Calculated properties

With PBEsol, we obtain for W3Ge [Pm-3n] a frequency of the lowest Γ-point optical mode (negative values denote imaginary frequencies) of 101.5 cm-1.
Calculations on GaIn3SeS3 [Pm, no. 6] (under biaxial strain of -3% in the (001) plane, other dimensions fixed) with LDA yield a calculated minimum direct band gap of 1.630 eV.
Calculations on ScCdAsSe [R3m, no. 160] with mBEEF (remark: doubtful) yield a directional harmonic mean hole mass ⟨1/mh*⟩⁻¹ of 1.928 mₑ.
Calculations on Nb2ZrCN2 [Imm2, no. 44] with r2SCAN yield a cell length a of 3.179 Å, a unit-cell parameter b of 4.452 Å, a cell length c of 9.682 Å, a mass density of 7.684 g/cc and a mean nearest-neighbour distance of 2.210 Å.
With PBEsol, we obtain for SrTe2 [I4/mcm, no. 140] (cell parameters taken from CaTe2) (remark: doubtful: the gap is so narrow that the bands may be crossed or inverted) a calculated minimum direct band gap of 1.281 eV.
With PBEsol+U, we obtain for Co2SbAsSe2 [P21, no. 4] a directional harmonic mean hole mass ⟨1/mh*⟩⁻¹ of 0.315 mₑ.
With AM05, we obtain for ordered Zr0.5Ti0.5V2 [F-43m, no. 216] a volume of 15.2 Å³/atom.
Calculations on Cr3Si [Fm-3m, no. 225] (uniaxial strain ∥ [001]: +1.6%, transverse dimensions constant) with r2SCAN-L (remark: doubtful) yield a total magnetic moment per atom of 0.50 μ_B/atom.
With HSEsol, we obtain for BaCO3 [R3m] (+1% biaxial strain in the (0001) plane, other dimensions held) a calculated minimum direct band gap of 6.496 eV, a total energy per atom referenced to zero strain of 1.088 meV atom⁻¹ and a ⟨σ∥⟩ (tension positive) of 1.651 GPa.
Calculations on AlTlCu2Se4 [I-42m, no. 121] with HSE06 yield a ΔHf of -0.56 eV atom⁻¹.
With PBEsol, we obtain for SnRbAs [P3m1, no. 156] (remark: doubtful: two programs disagree under PBEsol) a frequency of the lowest Γ-point optical mode (negative values denote imaginary frequencies) of 66.54 cm-1.
With r2SCAN, we obtain for orthorhombic BaSi2 [Pnma] a calculated band gap of 1.04 eV. When BaSi2 (Pnma) is measured, the band gap is 1.3 eV (orthorhombic BaSi2 type, 300 K, indirect).
With HSE06, we obtain for Ge5SnS5Te [P3m1, no. 156] (under biaxial strain of -3.6% in the (0001) plane, other dimensions fixed) a calculated band gap of 0.00 eV.
With r2SCAN, we obtain for Zr5Co [P4/mmm] (on the lattice of Ti5Co) (remark: without LO-TO splitting) a highest optical phonon frequency at Γ of 294 cm-1.
With PBEsol, we obtain for In2Al2P3Sb [Cm] (on the lattice of In2Al2As3Sb) a frequency of the lowest Γ-point optical mode (negative values denote imaginary frequencies) of 56.79 cm-1.
With PBEsol, we obtain for wolframite-type NbGaO4 (remark: without LO-TO splitting) a highest optical phonon frequency at Γ of 806 cm-1.